Computed values

FeNiTi2O6 (R3, rhombohedral) was studied in PET-OMat-S (machine-learned potential), where its incompressibility equals 165 GPa.

rock-salt LaS was studied in DFT (PBEsol), where its incompressibility equals 90 GPa. Experimentally, LaS (Fm-3m) has a bulk modulus of 83 GPa (fcc).